Computed values

Cd2Gd2In6Pt (#123) / PBE+U / largest spin moment on one atom 6.950 μB